- ZnRuNiTa in #119: DFT (r2SCAN) avg. Bader charge (Ta) 1.30 e, avg. Bader charge (Ni) -0.46 e, avg. Bader charge (Ru) -0.96 e, avg. Bader charge (Zn) 0.13 e
- Pd5SnBi in P4/mmm: DFT (r2SCAN) palladium 4d density of states at the Fermi energy per eV per palladium atom 0.28, tin 5s density of states at the Fermi energy per eV per tin atom 0.11, tin 5p density of states at the Fermi energy per eV per tin atom 0.18, bismuth 6s density of states at the Fermi energy per eV per bismuth atom 0.042, bismuth 6p density of states at the Fermi energy per eV per bismuth atom 0.74